formula & space group & case & method & remark & result \\
\hline
Ga$_4$AlN$_3$P$_2$ & C2, No. 5 & - & hybrid DFT (HSE06) & doubtful: it includes the strain energy of another functional's geometry & energy of formation -0.48 eV/atom \\
GaAl3N3P & Amm2 & neutral P vacancy, 64-atom cell & BEEF-vdW & - & net spin moment of the cell 0.989 μB; largest spin moment on one atom 0.035 μB \\
VGeO$_4$ & I4$_1$md, No. 109 & - & DFT (r2SCAN) & - & energy of formation -2.22 eV/atom \\
Ba$_3$Sr$_3$S$_2$Te$_2$Se$_2$ & P2/m, No. 10 & - & DFT-PBEsol & - & longitudinal speed of sound in a polycrystal 3.924 km/s; transverse speed of sound in a polycrystal 2.252 km/s; elastic Debye temperature 230.2 K \\
Nb$_3$WMo$_2$ & - & (001) film, slab thickness ca. 14 Å, Miller indices {110} in the underlying cubic lattice, Co substitution at the outermost Mo positions & DFT (r2SCAN) & - & work function 4.35 eV \\
VSnS4 & C2/m & sheet, 1 layer & r2SCAN+D3(BJ) & doubtful & work function 6.31 eV \\
Pd3Au2Al & Cmmm & - & DFT (r2SCAN) & - & lattice constant a 4.170 Å; lattice constant b 12.48 Å; lattice constant c 7.173 Å; density 13.17 g/cm³; mean distance to the nearest neighbour 2.669 Å; mean distance from Al to its 12 nearest neighbours 2.743 Å \\
silicon(1 1 0) slab & P2$_1$/m, No. 11 & H-passivated thin film, t = 9.7 Å & DFT (LDA) & doubtful: it includes the strain energy of another functional's geometry & surface energy relative to the bulk and H2 molecules 0.044 J/m² \\
ordered NbS$_{0.5}$Se$_{0.5}$Te & P3m1, No. 156 & neutral Vac$_\text{Se}$ center, simulation box of 24 atoms & r2SCAN+D3(BJ) & - & mean outward shift of the defect site's first shell of neighbours 0.281 Å; largest shift of a host atom 0.456 Å \\
InAl2C & P63/mmc & (10-10) surface, 10.8 Å film & HISS & doubtful: it includes the strain energy of another functional's geometry & surface energy 1.46 J/m2 \\
ScTi2PtN & I4/mcm & (100) surface, 8.5 Å film & hybrid DFT (HSE06) & - & calculated band gap 0.00 eV \\
Heusler ZrNi$_2$In(1 1 0) slab & Fm$\bar{3}$m, No. 225 & 4.4 Å slab & PBEsol+DMFT & - & calculated band gap 0.00 eV \\
FePt$_3$ & P6$_3$/mmc, No. 194 & neutral H$_\text{i}$ center, simulation box of 24 atoms & hybrid DFT (HSE06) & - & density of states within about 0.4 eV of the Fermi level 0.345 states/eV per atom; spin polarisation near the Fermi level -33.56 %; net spin moment of the cell 31.38 μB; largest spin moment on one atom 3.837 μB \\
NbCoAl$_5$ & P4/mmm, No. 123 & neutral Vac$_\text{Nb}$ center, 28-atom cell, μ$_i$ = μ$_i$(pure element) & DFT (r2SCAN) & doubtful & defect formation energy 0.66 eV \\
SrRuGa & P4/nmm, No. 129 & - & MACE-MPA-0 (machine-learned potential) & - & lowest optical phonon at the zone centre (negative if imaginary) 86.23 cm⁻¹ \\
La$_2$Pt$_3$NiIn$_2$(11$\bar{2}$0) slab & P3m1, No. 156 & 6.9 Å slab & HISS & - & work function 3.37 eV \\